When an H interstitial in amorphous In-Ga-Sn-Zn-O with atomic ratio In:Ga:Sn:Zn = 2:1:1:2 (145-atom sample no. 5) is calculated with HSE06 (remark: a learned potential made the glass; not checked against measurements; the RPA puts such levels lower in energy), the transition level below conduction band (+1/-1, between each charge's most stable site, counting only the hydride at -1) is -1.13 eV and the transition level below conduction band (+1/-1, between each charge's most stable site) is -0.58 eV.
We ran HISS on O-site Cl in amorphous In-Ga mixed oxide ([In]:[Ga] = 2:1) (at an O site originally bonded to Ga at 1.86 Å, Ga at 1.94 Å, In at 2.26 Å) (remark: a learned potential made the glass; not checked against measurements; one site in one model; one of its charges may have a lower form; includes a lasting rearrangement of the glass) and found that its transition level below conduction band (+1/-1) is -0.49 eV.
We ran HSE06 on O-site N in amorphous Ga-Zn mixed oxide ([Ga]:[Zn] = 1:1) (mean over 7 sites with 2 Ga + 1 Zn around the replaced O) (remark: a learned potential made the glass; not checked against measurements, and a related check on crystals missed; the RPA puts such levels lower in energy) and found that its transition level below conduction band (+1/-1) is 1.45 eV.
When Cl on O's site in amorphous In-Ga-Zn oxide (In:Ga:Zn = 3:1:1) (at an O site originally bonded to Ga at 1.83 Å, In at 2.07 Å, In at 2.20 Å) is calculated with DD-PBE0 (remark: a learned potential made the glass; not checked against measurements; one site in one model; one of its charges may have a lower form; includes a lasting rearrangement of the glass), the transition level below conduction band (+1/-1) is -1.09 eV.
We ran HSE06 on hydrogen interstitial in a-SnO$_{2}$ (mean over samples) (remark: a learned potential made the glass; not checked against measurements; the RPA puts such levels lower in energy) and found that its transition level below conduction band (+1/-1, between each charge's most stable site, counting only the hydride at -1) is -1.29 eV.
We ran HSE06 on O-site F in amorphous Ga-Zn mixed oxide ([Ga]:[Zn] = 1:2) (at an O site originally bonded to Ga at 1.85 Å, Zn at 2.01 Å, Zn at 2.01 Å, Zn at 2.10 Å) (remark: a learned potential made the glass; not checked against measurements; one site in one model; may include the glass's own relaxation) and found that its transition level below conduction band (+1/-1) is 0.02 eV.
When F on O's site in amorphous InGaZnO4 (cooled at 270 K/ps) (at an O site originally bonded to Zn at 1.87 Å, Zn at 1.98 Å, In at 2.08 Å, In at 2.22 Å) is calculated with HISS (remark: a learned potential made the glass; not checked against measurements; one site in one model; one of its charges may have a lower form; includes a lasting rearrangement of the glass), the transition level below conduction band (+1/-1) is -0.79 eV.
When oxygen vacancy in amorphous In$_{2}$O$_{3}$ (180-atom sample no. 2) is calculated with r2SCAN (remark: a learned potential made the glass; not checked against measurements; the RPA puts such levels lower in energy; the neutral vacancy may ionise in a larger cell), the transition level below conduction band (+2/0, between each charge's most stable site) is -0.86 eV.